Simulation summary

| Compound | Symmetry | System | Method | Remark | Result |
|---|---|---|---|---|---|
| SbVS4 | P-6m2 | spin polarization neglected | PBE+D3(BJ) | - | total energy referenced to the ferromagnetically initialised calculation 38.34 meV per V atom |
| SrZn2P2 | P-3m1 | - | DFT (LDA) | - | CBM effective mass 0.31 m_0 |
| L12 ScPt3 | - | - | MACE-MPA-0 (machine-learned potential) | without LO-TO splitting | top zone-centre optical mode 213 1/cm |
| MgYGaSnN4 | Pm | - | DFT-PBE | - | CBM effective mass 0.18 m_0 |